Calculated properties

DFT-r2SCAN run on melt-quenched amorphous InGaZnO4 (quench rate 3 K/ps), Zn atom (bonded to 4 O; 3.99 Å from the defect) at interstitial H (charge -1; as a hydroxyl; nearest metals Zn at 2.3 Å, Zn at 2.5 Å, In at 2.6 Å, In at 2.6 Å and Ga at 3.0 Å) (remark: such values missed their lab check; a learned potential made the glass; it may ionize in a larger cell; metals trap two of the electrons, and in HSE06 such forms are almost never as stable as charge +1) finished: quadrupole coupling C_Q of ⁶⁷Zn = -24.3 MHz, field-gradient asymmetry η = 0.67